DFT results

When tetragonal Au₇Ge₂In in I4/mmm is calculated with DFT-r2SCAN, the number of electrons in occupied 4s states per Ge atom is 1.6, the barycentre of the filled part of the Ge 4s band referenced to the Fermi energy is -8.99 eV, the number of electrons in occupied 4p states per Ge atom is 3.1 and the barycentre of the filled part of the Ge 4p band referenced to the Fermi energy is -4.28 eV. We ran DFT-r2SCAN on monoclinic Ca₂GaO₆Tc in P2₁/c and found that its number of electrons in occupied 4s states per Ga atom is 0.5, its barycentre of the filled part of the Ga 4s band referenced to the Fermi energy is -7.64 eV, its number of electrons in occupied 4p states per Ga atom is 0.7, its barycentre of the filled part of the Ga 4p band referenced to the Fermi energy is -5.46 eV, its number of electrons in occupied 4d states per Tc atom is 4.6 and its barycentre of the filled part of the Tc 4d band referenced to the Fermi energy is -4.44 eV. When orthorhombic BaCrLa₂O₅ in Immm is calculated with r2SCAN+U, the number of electrons in occupied 5p states per Ba atom is 5.9, the centroid of the occupied Ba 5p PDOS (E_VBM = 0) is -14.44 eV, the number of electrons in occupied 5d states per La atom is 1.2, the centroid of the occupied La 5d PDOS (E_VBM = 0) is -4.86 eV, the number of electrons in occupied 4f states per La atom is 0.2 and the centroid of the occupied La 4f PDOS (E_VBM = 0) is -4.06 eV. When monoclinic Bi₂SbSc₄Te in P2/m is calculated with r2SCAN+rVV10, the number of electrons in occupied 5s states per Sb atom is 1.6, the barycentre of the filled part of the Sb 5s band referenced to the Fermi energy is -9.94 eV, the number of electrons in occupied 5p states per Sb atom is 4.1, the barycentre of the filled part of the Sb 5p band referenced to the Fermi energy is -3.03 eV, the number of electrons in occupied 5s states per Te atom is 1.7 and the barycentre of the filled part of the Te 5s band referenced to the Fermi energy is -12.74 eV. We ran DFT-r2SCAN on orthorhombic CoPSc₂ in Amm2 and found that its number of electrons in occupied 3d states per Sc atom is 1.9, its barycentre of the filled part of the Sc 3d band referenced to the Fermi energy is -2.13 eV, its number of electrons in occupied 3d states per Co atom is 7.9, its barycentre of the filled part of the Co 3d band referenced to the Fermi energy is -2.03 eV, its number of electrons in occupied 3p states per P atom is 4.1 and its barycentre of the filled part of the P 3p band referenced to the Fermi energy is -3.97 eV. When tetragonal BaSSe₂Ti in P4/mmm is calculated with r2SCAN+rVV10, the number of electrons in occupied 5p states per Ba atom is 6.0, the barycentre of the filled part of the Ba 5p band referenced to the Fermi energy is -13.00 eV, the number of electrons in occupied 3d states per Ti atom is 2.7, the barycentre of the filled part of the Ti 3d band referenced to the Fermi energy is -3.29 eV, the number of electrons in occupied 4p states per Se atom is 4.9 and the barycentre of the filled part of the Se 4p band referenced to the Fermi energy is -2.59 eV. We ran DFT-r2SCAN on monoclinic Fr₂Nb₂O₇Ra in C2/m and found that its number of electrons in occupied 4d states per Nb atom is 2.6, its centroid of the occupied Nb 4d PDOS (E_VBM = 0) is -3.19 eV, its number of electrons in occupied 2p states per O atom is 5.0 and its centroid of the occupied O 2p PDOS (E_VBM = 0) is -1.89 eV. When monoclinic H₂NaO₄P in P2₁/c is calculated with DFT-r2SCAN, the number of electrons in occupied 1s states per H atom is 0.4, the centroid of the occupied H 1s PDOS (E_VBM = 0) is -7.29 eV, the number of electrons in occupied 3p states per P atom is 1.1, the centroid of the occupied P 3p PDOS (E_VBM = 0) is -4.98 eV, the number of electrons in occupied 2p states per O atom is 5.0 and the centroid of the occupied O 2p PDOS (E_VBM = 0) is -2.67 eV.